[r2SCAN+rVV10] H-covered Ge(111), reaction GeCl4(g) + H* → GeCl3* + HCl(g) (exchange with a surface group; the two bonds swap partners) at a surface Ge atom, 1.25 nm² cell: ΔE_ZPE of the overall reaction, from separated reactants to separated products = -0.04 eV
[r2SCAN+rVV10] glassy Y2O3, reaction Y-O + H2 → Y-H + H-O of one molecule with one Y-O bond, at one representative 2.49 Å Y–O bond, attacked Y coordinated by 5 O, leaving O by 4 Y at 102°, 114° and 115° to that bond (remark: a learned potential made the glass; other bonds change too; the molecule falls apart with no barrier): ΔE_ZPE for the reaction (starting from the free gas and the empty glass) = 0.21 eV
[r2SCAN+rVV10] glassy MgSiO3, reaction Si-O + HCl → Si-Cl + H-O of one molecule with one Si-O bond, at one 1.55 Å bond chosen for a low-energy saddle point, where the Si under attack has 4 O neighbours and the leaving O has 1 Si and 1 Mg, its other bond lying at 151° to this one (remark: a learned potential made the glass; other bonds change too; the molecule falls apart with no barrier; the attacked bond doesn't fully break): ΔE_ZPE for the reaction (starting from the free gas and the empty glass) = 0.18 eV
[r2SCAN+rVV10] α-cristobalite SiO2(101) with 4.9 single silanols per nm², reaction O-SnMe(NMe2)2* + O3 → O-Sn(NMe2)2(OOOMe)* (oxidant's insertion; following O-H* + SnMe(NMe2)3 → O-SnMe(NMe2)2* + HNMe2; the grafted Sn is bonded to one O of the surface), 1.63 nm² cell: zero-point vibrational contribution to the energy of reaction, with the separated reactants as the zero of energy and the product as the final state = 0.15 eV
[r2SCAN+rVV10] glassy TiO2, reaction Ti-O + H2S → Ti-SH + H-O of one molecule with one Ti-O bond, one scissile bond of 1.88 Å selected for a low-lying transition state, with 6 O around the target Ti and 3 Ti around the leaving O, whose other bonds are at 94° and 131° to it (remark: a learned potential made the glass; other bonds change too; the attacked bond doesn't fully break; includes a lasting rearrangement of the glass): ΔE_ZPE for the reaction (starting from the free gas and the empty glass) = 0.16 eV
[r2SCAN+rVV10] glassy In2O3, reaction In-O + HBr → In-Br + H-O of one molecule with one In-O bond, a single bond of length 2.24 Å selected for low TS energy, target In bound to 5 O, departing O bound to 4 In at 97°, 101° and 135° from the bond (remark: a learned potential made the glass; other bonds change too; the molecule falls apart with no barrier): ΔE_ZPE for the reaction (starting from the free gas and the empty glass) = 0.18 eV
[r2SCAN+rVV10] rutile-type GeO2(110) bearing 5.6 terminal F/nm² and 5.6 bridging F/nm² after fluorination, etch step *GeF2 + *O + HF(g) + HF(g) → *GeF2-F + *O-H + HF(g) (HF splitting its H-F bond over GeF2 and O, with a second HF as the proton's relay), site Ge initially bonded to O at 1.84, 1.84, 1.86, 1.86 Å and F at 1.92, 1.92 Å, 1.07 nm² cell (remark: other bonds change too; sensitive to the slab's thickness; the product isn't quite the equation's): ZPE contribution to the overall reaction energy (reactants and products both separated) = 0.15 eV
[r2SCAN+rVV10] glassy GeSe2, reaction Se-Se + H2 → Se-H + H-Se of one molecule with one Se-Se bond, at one 2.41 Å bond picked for a low transition state, with the attacked Se bonded to 1 Ge and 1 Se, and the leaving Se to 1 Se and 1 Ge at an angle of 96° to the bond (remark: a learned potential made the glass; other bonds change too): ΔE_ZPE for the reaction (starting from the free gas and the empty glass) = 0.11 eV